{"formula": "trigonal CdMnTe2", "sg": "#164", "xc": "PET-OMat-S (machine-learned potential)", "second-order elastic constant C44 [GPa]": 6.80}
{"formula": "rhombohedral Zr5C2N3", "sg": "#166", "xc": "PET-OMat-S (machine-learned potential)", "second-order elastic constant C44 [GPa]": 155.6, "Poisson's ratio (Hill)": 0.239}
{"formula": "hexagonal MgLu", "sg": "#187", "xc": "PET-MAD-S 1.6 (machine-learned potential)", "second-order elastic constant C44 [GPa]": 17.88, "Poisson's ratio (Hill)": 0.345, "v_L (polycrystal) [km/s]": 3.079, "speed of sound (shear waves, polycrystal) [km/s]": 1.499, "Θ_D (elastic) [K]": 169.0}
{"formula": "rhombohedral ordered GeTe0.25S0.75", "sg": "#160", "xc": "DFT-PBEsol", "second-order elastic constant C44 [GPa]": 26.43, "ω_max(Γ) of the simulation cell [cm^-1]": 313.4, "Poisson's ratio (Hill)": 0.249, "v_L (polycrystal) [km/s]": 3.658, "speed of sound (shear waves, polycrystal) [km/s]": 2.116, "Θ_D (elastic) [K]": 247.1}
{"formula": "CaCd3Ge", "sg": "P4/nmm", "xc": "PET-MAD-S 1.6 (machine-learned potential)", "second-order elastic constant C44 [GPa]": 12.34, "ω_max(Γ) of the simulation cell [cm^-1]": 219.6}
{"formula": "tetragonal Ti2CuAl", "sg": "#123", "xc": "EAM (force field)", "second-order elastic constant C44 [GPa]": 45.19, "Poisson's ratio (Hill)": 0.357}
{"formula": "trigonal PbSiC2", "sg": "#156", "xc": "DFT-PBE", "second-order elastic constant C44 [GPa]": 71.34}
{"formula": "rhombohedral Ge2Si3C3Sn2", "sg": "#160", "xc": "PET-MAD-S 1.6 (machine-learned potential)", "second-order elastic constant C44 [GPa]": 63.75, "Poisson's ratio (Hill)": 0.248, "Vickers hardness (empirical model) [GPa]": 10.59}
{"formula": "rhombohedral InScZnO4", "sg": "#160", "xc": "SevenNet-0 (machine-learned potential)", "second-order elastic constant C44 [GPa]": 46.57}
{"formula": "rhombohedral CuAlHfTiO6", "sg": "#146", "xc": "MACE-MPA-0 (machine-learned potential)", "second-order elastic constant C44 [GPa]": 56.53, "ω_max(Γ) of the simulation cell [cm^-1]": 676.4, "formation energy referenced to the R3 phases of CuAlTi2O6 and CuAlHf2O6 [meV atom⁻¹]": 14.26, "Poisson's ratio (Hill)": 0.332, "v_L (polycrystal) [km/s]": 6.325, "speed of sound (shear waves, polycrystal) [km/s]": 3.173}
{"formula": "trigonal Pt2CuAl6", "sg": "#164", "xc": "PET-OMAD-S (machine-learned potential)", "second-order elastic constant C44 [GPa]": 38.00, "Poisson's ratio (Hill)": 0.330}
{"formula": "trigonal Ga4Al3BN4As4", "sg": "#156", "xc": "PET-OMat-S (machine-learned potential)", "second-order elastic constant C44 [GPa]": 49.10, "ω_max(Γ) of the simulation cell [cm^-1]": 812.0, "formation energy referenced to the P3m1 phases of GaAlNAs and GaBNAs [meV atom⁻¹]": 29.02}